Simulation summary

Crystal, Theory, Highest Ce on-site moment magnitude within atom-centered spheres [μ_B]
triclinic CeO14P5, HSE06, 0.95